Task: estimate the r2SCAN on r2SCAN+rVV10 geometries result for a free-standing (100) film of 6 cation layers cut from monoclinic (P21/c) ZrO2 (with 1 HCl taken up on each face per 28 Å² cell) (remark: not checked against measurements; sensitive to the arrangement of H).
Answer: absolute vacuum-level difference between the two surfaces 0.00 eV